Simulation summary

diffusive transport of nickel along the Σ3[1-10](111) symmetric tilt GB in tungsten (bcc) by DFT (r2SCAN) (remark: this method missed its lab check) → migration energy of the Ni interstitial or interstitialcy along [1-10] 2.74 eV, migration energy of the Ni interstitial or interstitialcy along [11-2] 2.74 eV
Ni grain-boundary diffusion in fcc Ag along the Σ5 (210)[001] symmetric tilt boundary by RPBE (remark: the same calculation in r2SCAN missed its lab check; may depend on the cell's width) → migration energy of the Ni interstitial or interstitialcy along [001] 0.64 eV, migration energy of the Ni interstitial or interstitialcy along [1-20] 0.71 eV